Task: estimate the PET-OMat-S (machine-learned potential) result for Al3Ni2Mo (space group P4/mmm, No. 123) (remark: without LO-TO splitting).
Answer: maximum zone-center phonon frequency (no LO-TO splitting) 359 cm⁻¹

Task: estimate the DFT-r2SCAN result for Zr2CaTeO8 (space group Cmmm, No. 65) (-3% (001) biaxial strain) (remark: without LO-TO splitting).
Answer: maximum zone-center phonon frequency (no LO-TO splitting) 852 cm⁻¹

Task: estimate the MACE-MPA-0 (machine-learned potential) result for Ir4Cu3Ge2 (space group P-3m1, No. 164) (remark: without LO-TO splitting).
Answer: maximum zone-center phonon frequency (no LO-TO splitting) 215 cm⁻¹

Q: What does DFT-PBEsol give for PtIrMoTa (space group Pmmm, No. 47) (remark: without LO-TO splitting)?
A: The maximum zone-center phonon frequency (no LO-TO splitting) is 223 cm⁻¹.

Q: What does rVV10 give for InSe (space group C2/m, No. 12) ((100)-plane biaxial strain: +1.5%, cell clamped out of plane) (remark: doubtful: it relaxed to a cell whose proportions differ from the given one's by over 8%; without LO-TO splitting)?
A: The maximum zone-center phonon frequency (no LO-TO splitting) is 197 cm⁻¹.
Experiment gives unstrained InSe (γ (3R), R3m) a highest zone-centre phonon of 225 cm⁻¹ (single crystal, A1 nonpolar mode, Raman scattering).

Task: estimate the MACE-MPA-0 (machine-learned potential) result for Y2Ru3Cu (space group R-3m) (remark: without LO-TO splitting).
Answer: maximum zone-center phonon frequency (no LO-TO splitting) 238 cm⁻¹

Q: What does DFT-PBEsol give for Zn2HgMgSe4 (space group P-4m2, No. 115) (-3% (001) biaxial strain) (remark: without LO-TO splitting)?
A: The maximum zone-center phonon frequency (no LO-TO splitting) is 331 cm⁻¹.

Q: What does DFT-r2SCAN give for NaBC (space group P63/mmc) (+3% biaxial strain in the (0001) plane) (remark: without LO-TO splitting)?
A: The maximum zone-center phonon frequency (no LO-TO splitting) is 942 cm⁻¹.

Task: estimate the DFT-r2SCAN result for AlIn6As7 (space group I-4m2, No. 119) (remark: without LO-TO splitting).
Answer: maximum zone-center phonon frequency (no LO-TO splitting) 345 cm⁻¹

Q: What does PET-MAD-S 1.6 (machine-learned potential) give for IrNbTaTi (space group F-43m, No. 216) ((001)-plane biaxial strain: -1.5%, cell clamped out of plane) (remark: without LO-TO splitting)?
A: The maximum zone-center phonon frequency (no LO-TO splitting) is 247 cm⁻¹.

Task: estimate the DFT-r2SCAN result for WBa2O5 (space group Pnma, No. 62) (uniaxially strained by +3.6% along [100]) (remark: without LO-TO splitting).
Answer: maximum zone-center phonon frequency (no LO-TO splitting) 839 cm⁻¹

Task: estimate the DFT-PBEsol result for Ca2P2O7 (space group C2/m) (remark: without LO-TO splitting).
Answer: maximum zone-center phonon frequency (no LO-TO splitting) 1079 cm⁻¹

Task: estimate the vdW-DF3-opt1 result for TaLiF6 (space group Fm-3m, No. 225) (remark: without LO-TO splitting).
Answer: maximum zone-center phonon frequency (no LO-TO splitting) 704 cm⁻¹

Q: What does DFT-r2SCAN give for HfSc3Ir2 (space group Fmm2) (remark: without LO-TO splitting)?
A: The maximum zone-center phonon frequency (no LO-TO splitting) is 237 cm⁻¹.

Task: estimate the DFT-HSE06 result for VGeBi (space group I4mm, No. 107) (remark: without LO-TO splitting).
Answer: maximum zone-center phonon frequency (no LO-TO splitting) 250 cm⁻¹

Q: What does DFT-PBEsol give for Zn3Ag2Sc (space group P6/mmm, No. 191) (remark: without LO-TO splitting)?
A: The maximum zone-center phonon frequency (no LO-TO splitting) is 268 cm⁻¹.